First-principles data

We ran transition-state theory on r2SCAN+rVV10 on the reaction [C4H9O3P]H* + Mo(NtBu)2(NMe2)2 → [C4H9O3P]Mo(NtBu)2(NMe2)* + HNMe2 (Mo(NtBu)2(NMe2)2 = bis(tert-butylimido)bis(dimethylamido)molybdenum) at a full inhibitor layer of butylphosphonic acid (bound by BuPO3H2 + OH* → PC4H10O3* + H2O; 5.4 per nm²), less one molecule per cell, on OH-terminated amorphous Al₂O₃ (7.2 OH nm⁻²) (1.11 nm² surface unit cell, gas-phase pressure of 10 Pa) (remark: not checked against measurements; a chelated product may be lower; an upper limit; crowded by its periodic images; one patch of a glass that a learned potential made; the reference layer relaxed to a lower form; the slab has a lower form; with estimated vibrations) and found that its log10 of the net rate per site in s⁻¹, ignoring competing reactions (150 °C) is 4.2, its log10 of the net rate per site in s⁻¹, ignoring competing reactions (250 °C) is 4.1 and its log10 of the net rate per site in s⁻¹, ignoring competing reactions (350 °C) is 4.1.
When the second reaction intermediate (IM2) in the aqueous-phase Si–O scission of the SiO₂ model cluster Si(OH)₂F-OSiH₃ by NH₃ (3 further explicit waters, etchant at 1 mol/L, associative path; at this point: adduct) is calculated with B3LYP-D4/C-PCM, the Si-O distance (bond to the leaving group) is 1.717 Å, the Si-N distance (new bond) is 1.940 Å and the angle between the new bond and the bond to the leaving group is 89 degrees.
We ran ωB97X-D3(BJ) on the transition state of the gas-phase abstraction Cu(iPr-amd) + OH → Cu(CH3CH(CH2)NC(CH3)NCH(CH3)CH3) + H2O (doublet path; iPr-amd: N,N'-diisopropylacetamidinate) and found that its magnitude of the imaginary frequency is 2226 cm-1, its Cu-O distance (additional bond between the two reactants) is 1.92 Å, its Cu-O Mayer bond order (additional bond between the two reactants) is 0.56, its total Hirshfeld charge on the first reactant's atoms is 0.20 e and its net spin population on the first reactant's atoms is 0.93.
We ran harmonic transition-state theory on optB88-vdW//rev-vdW-DF2 on the reaction CH3C(CH3)NH* → CH3C(CH3)N* + H* on Mo(321) (remark: the same calculation in rev-vdW-DF2 missed its lab check on barriers) and found that its log10 of the forward rate constant in s⁻¹ (200 °C) is 5.2, its log10 of the forward rate constant in s⁻¹ (300 °C) is 6.6, its log10 of the forward rate constant in s⁻¹ (400 °C) is 7.6, its log10 of the backward rate constant in s⁻¹ (300 °C, per site at unit coverages) is -0.8 and its log10 of the reaction probability per collision from the gas (300 °C) is 0.0.
When the reaction Ru(tmm)(CO)3 → Ru(tmm)(CO)2* + CO (Ru(tmm)(CO)3 = tricarbonyl(trimethylenemethane)ruthenium) at a full inhibitor layer of (dimethylamino)trimethylsilane (bound by SiMe3(NMe2) + H* → SiC3H9* + C2H7N; 2.8 per nm²) on amorphous SiO2 with 4.1 OH per nm² (1.45 nm² cell, gas at 10 Pa) is calculated with transition-state theory on HSE06-D3(BJ)//r2SCAN+rVV10 (remark: not checked against measurements; from a constrained structure, not a true saddle; one patch of a glass that a learned potential made; the slab has a lower form; with estimated vibrations), the Arrhenius activation energy of the reaction from the adsorbed state (250 °C) is 3.41 eV, the log10 of the rate constant of the reaction from the adsorbed state in s⁻¹ (250 °C) is -20.9 and the log10 of the reaction probability per collision (250 °C) is -34.1.
We ran r2SCAN+rVV10//rev-vdW-DF2 on RuO(cymene) adsorbed on Ru(10-15) (cymene: p-cymene) (remark: the same calculation in rev-vdW-DF2 missed its lab check; a bond is so stretched that an adsorbate may be little more than its pieces) and found that its formation energy (against Ru(s), CH4(g), H2O(g) and H2(g)) is 6.53 eV.
We ran LAK with a full core hole on r2SCAN geometries on an O atom (neighbours Ga at 1.86 Å (which has 4 O), Ga at 1.86 Å (4 O), Zn at 2.06 Å (4 O); 2.3 Å from the defect) at an O vacancy (charge +2; the missing O was bonded to 1 In, 1 Ga and 1 Zn; nearest metals Ga at 2.3 Å, Zn at 2.4 Å, In at 2.5 Å, Ga at 2.7 Å and Zn at 3.2 Å) in amorphous In-Ga-Zn-O (In:Ga:Zn = 1:3:6) (smeared by 1 eV, energy axis anchored to the peak position measured for ZnO) (remark: not checked against measurements; a learned potential made the glass) and found that its peak cross-section of the O K-edge absorption (1st of 2 peaks) is 0.90 Mb and its peak cross-section of the O K-edge absorption (2nd of 2 peaks) is 0.53 Mb.
We ran ωB97M-V/C-PCM//B3LYP-D4 on the reaction in which H₂O₂ in water oxidizes the gallium–antimony bond of the GaSb model cluster GaCl₂(H₂O)-SbH₂ (3 extra explicit H2O, [etchant] = 1 M, multistep oxidation pathway) (remark: this method missed its lab check; probably too high, as this functional overestimates saddles with a long O-O bond; includes the metal's uptake of water; the metal may hold too few waters) and found that its Gibbs energy of the first transition state relative to the separated reactants (Sb-O forms, O-O breaks and 4 H transfers, 25 °C) is 107.5 kJ/mol.
When L10 PtZn [P4/mmm] is calculated with r2SCAN + spin-orbit coupling (remark: not checked against measurements), the electron-phonon coupling constant λ is 0.163, the transport electron-phonon coupling constant λ_tr (along a) is 0.154, the transport electron-phonon coupling constant λ_tr (along c) is 0.189 and the logarithmic average phonon energy ω_log is 11.9 meV.
We ran r2SCAN ΔSCF on HSE06 geometries on an added Sn atom (bonded to 4 O at 1.92 to 1.98 Å; 2.4 Å into the amorphous InGaZnO4 from the interface) at Sn on Ga's site with added H (charge +2; 3.1 Å into the amorphous InGaZnO4 from the interface) in a stack of amorphous InGaZnO₄ with an amorphous SiO₂ overlayer (remark: atoms' shifts narrowly missed their lab check; one small model of the interface) and found that its core-level Sn 3d5/2 binding energy (from the valence band maximum of amorphous InGaZnO4, calibrated to one measured line) is 485.72 eV.
We ran r2SCAN+rVV10 on the reaction Si-H* + Ru(EtCp)(dmpd) → Si-Ru(dmpd)* + EtCpH (with further changes of bonds; Ru(EtCp)(dmpd) = (2,4-dimethylpentadienyl)(ethylcyclopentadienyl)ruthenium) on Si(100)-(2×1) with H-Si-Si-H surface dimers (one H per dimer atom) (cell footprint 1.18 nm²) (remark: this method missed its lab check on barriers; a lower path may exist; crowded by its periodic images; the saddle covers only part of the step) and found that its activation barrier (from the adsorbed state) is 1.66 eV.
We ran r2SCAN+rVV10 on a surface Si atom (bonded to 3 Co and Si, and to O of the adsorbate; 1.3 Å below the adsorbate-free surface's top heavy atom) beside adsorbed atomic O on CoSi₂(111) without adsorbates, its outer trilayer consisting of one Co plane between two Si planes (0.91 nm⁻² coverage) (remark: a bond of the surface opens) and found that its shortest bond length Si-Co is 2.27 Å, its longest bond length Si-Co is 2.34 Å, its bond length Si-Si is 2.53 Å and its bond length Si-O (to the adsorbate) is 1.75 Å.
When the gas-phase dissociative ionization e⁻ + Mo(PhEt)(CO)2 → Mo(CO)2 + PhEt⁺ + 2 e⁻ (PhEt: ethylbenzene) is calculated with ωB97M-V//ωB97X-D3(BJ) (remark: not checked against measurements; a ground state's spin is unsure), the thermochemical threshold energy at 0 K is 11.65 eV.
When the formation of [Sn(C₃H₂O₄)(OH)₂(H₂O)₂] from [Sn(OH)₄(H₂O)₂] and C₃H₄O₄ in aqueous solution with release of 2 H₂O (ligand, in any protonation state: malonate) is calculated with ωB97M-V/SMD//B3LYP-D4 with no outer waters (remark: not checked against measurements, and ωB97M-V/SMD's mean absolute error on binding constants is 8.1 log units), the log10 of the equilibrium constant at 25 °C is 5.8 and the standard Gibbs energy of reaction at 25 °C is -32.9 kJ/mol.
When the transformation of H₂O₂ plus SiH(OH)(SiH₃)₂ into H₂O plus Si(OH)₂(SiH₃)₂ under aqueous conditions (1 M in pure H2O, no dissociation, no explicit solvent waters) is calculated with DLPNO-CCSD(T)/CBS//B3LYP-D4 plus ωB97M-V/SMD solvation (remark: checked against only a few measurements), the Gibbs energy of reaction at 25 °C is -441.7 kJ/mol.
When an In atom (bonded to 5 O and 1 H; to 6 O without the defect; 1.95 Å from the defect) at an O vacancy holding two H (charge +2; as one H on metal and a hydroxyl; the missing O was bonded to 2 In and 1 Zn; nearest metals In at 2.1 Å, In at 2.1 Å, Zn at 2.6 Å, Zn at 3.6 Å and Zn at 3.6 Å) in amorphous InGaZnO₄ with a low mass density of 5.53 g cm⁻³ is calculated with r2SCAN meta-GGA (remark: such values missed their lab check, which had only other elements; a learned potential made the glass), the quadrupole coupling C_Q of ¹¹⁵In is -110 MHz and the field-gradient asymmetry η is 0.85.